compound  space group  system  method  remark  result
Mo₃Ag  P2/m  -  r2SCAN meta-GGA  -  formation energy 0.40 eV per atom
PbSi₅C₂Ge₄  Pm  -  optB88-vdW  doubtful: it relaxed to a cell whose proportions differ from the given one's by over 8%  formation energy 0.31 eV per atom
Ti₄Si₃Ge  P2/m  -  DFT (PBE)  without LO-TO splitting  highest zone-center phonon frequency 379 cm⁻¹
ReAg  Cmmm  -  RPBE  -  formation energy 0.71 eV per atom
half-Heusler YNiBi  -  -3% biaxial strain in the (001) plane  PET-OMAD-S (machine-learned potential)  -  energy relative to the unstrained cell 26.67 meV/atom; mean in-plane stress, positive in tension -6.948 GPa
Ge₇Sn  Pmn2₁  -  DFT (PBEsol)  -  elastic Debye temperature 309.7 K
Ta₃NbN₄O₄  Cm  -  DFT (PBE)  doubtful  hole mass (harmonic mean over directions) 1.202 m_e
Ga6AlSb7  R3m  -  PET-OMat-S (machine-learned potential)  -  lowest optical phonon at the zone centre (negative if imaginary) 26.42 cm⁻¹
Al4AsN3  P-43m  -  r2SCAN meta-GGA  -  volume 13.0 Å³ per atom
Se  P3₁21  -1% uniaxial strain along [0001]  PBE+D3  -  energy relative to the unstrained cell 0.503 meV/atom; uniaxial stress, positive in tension -0.641 GPa
Ta₇W  Im3̄m  -  MACE-MPA-0 (machine-learned potential)  -  shear modulus (Hill average) 45.70 GPa; Young's modulus (Hill average) 128.4 GPa; elastic constant C11 295.1 GPa; elastic constant C12 187.6 GPa; elastic constant C44 41.00 GPa
LuTaO₄  P4̄m2  -  DFT (PBEsol)  doubtful: it includes the strain energy of another functional's geometry  formation energy -3.24 eV per atom